Within r²SCAN-L, FePS4 (space group C2/m) is found to have a DOS within ~0.2 eV of E$_F$ of 0.143 states/eV per atom, a spin polarisation of the electronic states near the Fermi level of -96.91 % and a maximum local spin moment of 1.004 Bohr magnetons. CFeY$_2$ (space group Immm) (-0.5% (001) biaxial strain) was studied in SOGGA, where its DOS within ~0.2 eV of E$_F$ equals 0.792 states/eV per atom, its ⟨v$_F$⟩ equals 2.988 10⁵ m/s, its spin polarisation of the electronic states near the Fermi level equals 6.09 %, its maximum local spin moment equals 0.845 Bohr magnetons, its energy difference ΔE with respect to the unstrained lattice equals 0.703 meV atom⁻¹ and its average in-plane stress (tensile positive) equals -1.120 GPa. SmAgPb (space group P63mc) (+1.5% shear strain between [1-100] and [0001]) was studied in DFT-PBEsol (remark: doubtful), where its DOS within ~0.2 eV of E$_F$ equals 3.399 states/eV per atom. Y2C electride (space group R-3m) (+1.5% biaxial strain in the (10-10) plane) was studied in DFT (r2SCAN), where its DOS within ~0.2 eV of E$_F$ equals 0.767 states/eV per atom, its ⟨v$_F$⟩ equals 2.302 10⁵ m/s, its energy difference ΔE with respect to the unstrained lattice equals 4.289 meV atom⁻¹ and its average in-plane stress (tensile positive) equals 1.958 GPa. Within mBEEF, Br$_6$CdOs (space group R$\bar{3}$) is found to have a DOS within ~0.2 eV of E$_F$ of 1.005 states/eV per atom. Within TM, CrMn$_2$O$_6$Zn (space group R3) is found to have a DOS within ~0.2 eV of E$_F$ of 0.235 states/eV per atom, a spin polarisation of the electronic states near the Fermi level of 99.87 % and a maximum local spin moment of 3.210 Bohr magnetons. Ta5Ru (space group Cmmm) was studied in revTPSS, where its DOS within ~0.2 eV of E$_F$ equals 0.767 states/eV per atom. TiRu2Pt (space group P4/mmm) was studied in r²SCAN-L, where its DOS within ~0.2 eV of E$_F$ equals 1.016 states/eV per atom and its ⟨v$_F$⟩ equals 4.118 10⁵ m/s. Within DFT (r2SCAN), C$_3$W$_2$Zr (space group Immm) is found to have a DOS within ~0.2 eV of E$_F$ of 0.418 states/eV per atom. Within WC, Mn$_4$Mo$_5$Ta (space group P4/mmm) is found to have a DOS within ~0.2 eV of E$_F$ of 1.165 states/eV per atom, a spin polarisation of the electronic states near the Fermi level of 52.50 % and a maximum local spin moment of 1.701 Bohr magnetons. Within rVV10, F$_4$Nb (space group I4/mmm) (+3% (001) biaxial strain) is found to have a DOS within ~0.2 eV of E$_F$ of 0.502 states/eV per atom, an energy difference ΔE with respect to the unstrained lattice of 19.53 meV atom⁻¹ and an average in-plane stress (tensile positive) of 7.412 GPa. A15 Cr$_3$Rh (under biaxial strain of +1% in the (001) plane, other dimensions fixed) was studied in hybrid DFT (HSE06), where its DOS within ~0.2 eV of E$_F$ equals 0.788 states/eV per atom, its energy difference ΔE with respect to the unstrained lattice equals 4.891 meV atom⁻¹ and its average in-plane stress (tensile positive) equals 6.600 GPa. Within DFT (r2SCAN), AgAuSc (space group P4/mmm) is found to have a DOS within ~0.2 eV of E$_F$ of 0.372 states/eV per atom, a modulus of rigidity (Hill average) of 43.75 GPa, a Young's modulus (Voigt–Reuss–Hill average) of 116.5 GPa, an elastic constant C$_{11}$ of 137.6 GPa, an elastic constant C$_{12}$ of 110.2 GPa and an elastic constant C$_{13}$ of 85.19 GPa. Within DFT (r2SCAN), B$_2$InP$_2$Sb (space group P3m1) (constrained to the GaB$_2$P$_2$Sb lattice) is found to have a DOS within ~0.2 eV of E$_F$ of 0.133 states/eV per atom. Within hybrid DFT (HSE06), CaLiGa3 (space group I-4m2) (-4.5% uniaxial strain along [100]) is found to have a DOS within ~0.2 eV of E$_F$ of 0.285 states/eV per atom, an energy difference ΔE with respect to the unstrained lattice of 5.120 meV atom⁻¹ and an applied uniaxial stress (σ > 0 for tension) of -1.856 GPa. Hf2VPb (space group P4/mmm) was studied in DFT (r2SCAN), where its DOS within ~0.2 eV of E$_F$ equals 0.719 states/eV per atom and its ⟨v$_F$⟩ equals 3.475 10⁵ m/s. NNbZr (space group P4/nmm) was studied in rSCAN, where its DOS within ~0.2 eV of E$_F$ equals 0.451 states/eV per atom. Cu$_4$Rh$_3$Ta$_3$ (space group P3m1) was studied in r²SCAN-L, where its DOS within ~0.2 eV of E$_F$ equals 1.055 states/eV per atom. FePd$_3$Pt$_3$ (space group Cm) (constrained to the FeCo$_3$Pd$_3$ lattice) was studied in DFT-PBEsol, where its DOS within ~0.2 eV of E$_F$ equals 1.135 states/eV per atom, its spin polarisation of the electronic states near the Fermi level equals -2.10 % and its maximum local spin moment equals 2.841 Bohr magnetons. Within optPBE-vdW, MoNbTe$_6$W (space group Cm) is found to have a DOS within ~0.2 eV of E$_F$ of 0.472 states/eV per atom. AgMg$_4$Pt$_2$ (space group R$\bar{3}$m) (-1.6% (0001) biaxial strain) was studied in DFT-PBEsol, where its DOS within ~0.2 eV of E$_F$ equals 0.362 states/eV per atom, its energy difference ΔE with respect to the unstrained lattice equals 5.046 meV atom⁻¹ and its average in-plane stress (tensile positive) equals -2.636 GPa. Within AM05, MoPd3Si5 (space group P3m1) (on the lattice of MoNi3Si5) is found to have a DOS within ~0.2 eV of E$_F$ of 0.401 states/eV per atom. Within DFT (r2SCAN), Ga$_3$Zr (space group I4/mmm) is found to have a DOS within ~0.2 eV of E$_F$ of 0.257 states/eV per atom, a ⟨v$_F$⟩ of 8.004 10⁵ m/s, a modulus of rigidity (Hill average) of 82.37 GPa, a Young's modulus (Voigt–Reuss–Hill average) of 197.7 GPa, an elastic constant C$_{11}$ of 200.0 GPa and an elastic constant C$_{12}$ of 94.37 GPa. Ag$_7$Cd (space group Fmmm) (constrained to the Ag$_7$In lattice) was studied in DFT (r2SCAN), where its DOS within ~0.2 eV of E$_F$ equals 0.255 states/eV per atom, its modulus of rigidity (Hill average) equals 27.46 GPa, its Young's modulus (Voigt–Reuss–Hill average) equals 75.02 GPa, its Poisson's ratio ν$_H$ in the Hill approximation equals 0.366, its polycrystalline P-wave velocity equals 3.584 km/s and its polycrystalline shear wave velocity equals 1.647 km/s. Within hybrid DFT (HSE06), Ag$_3$SiTe$_4$ (space group I$\bar{4}$2m) (constrained to the Cu$_3$SiTe$_4$ lattice) is found to have a DOS within ~0.2 eV of E$_F$ of 0.442 states/eV per atom. Within DFT-PBEsol, ordered Mg$_{0.5}$Zn$_{1.5}$La (space group P4/mmm) is found to have a DOS within ~0.2 eV of E$_F$ of 0.795 states/eV per atom. Within r²SCAN+D3(BJ), AgS$_4$Sb$_2$ (space group R$\bar{3}$m) is found to have a DOS within ~0.2 eV of E$_F$ of 0.443 states/eV per atom. Within HLE17, Cu$_4$Hf$_3$Nb (space group P4/mmm) is found to have a DOS within ~0.2 eV of E$_F$ of 0.700 states/eV per atom and a spin polarisation of the electronic states near the Fermi level of -13.58 %. Within vdW-DF3-opt2, CuSn$_2$Te$_3$ (space group Immm) is found to have a DOS within ~0.2 eV of E$_F$ of 0.401 states/eV per atom. Within r²SCAN-L, GaMn$_2$NNi (space group P4/mmm) is found to have a DOS within ~0.2 eV of E$_F$ of 0.495 states/eV per atom, a spin polarisation of the electronic states near the Fermi level of -13.23 % and a maximum local spin moment of 1.974 Bohr magnetons. Within DFT (r2SCAN), HfTiRhCu3 (space group P4mm) (on the lattice of HfTiRhAu3) is found to have a DOS within ~0.2 eV of E$_F$ of 0.483 states/eV per atom, a spin polarisation of the electronic states near the Fermi level of 10.15 % and a maximum local spin moment of 0.473 Bohr magnetons. eta-AuSn$_4$ (space group Ccce) (uniaxial [010] strain of +1%) was studied in mBEEF, where its DOS within ~0.2 eV of E$_F$ equals 0.420 states/eV per atom.